First-principles data

compound, space group, functional, remark, E_form [eV per atom]
TiFe2Zn, P4/mmm, r2SCAN+rVV10, doubtful, -0.1